Calculated properties

Ag₂BaP₂Sr (space group P-3m1, No. 164), -2.4% (0001) biaxial strain | PET-MAD-S 1.6 (machine-learned potential) | ΔE vs. the undeformed cell: 12.74 meV atom⁻¹ | mean in-plane stress σ_∥ (positive = tensile): -3.523 GPa
Sc3Al2N5 (space group R-3m), +1% biaxial strain in the (0001) plane | PBEsol | ΔE vs. the undeformed cell: 3.353 meV atom⁻¹ | mean in-plane stress σ_∥ (positive = tensile): 5.274 GPa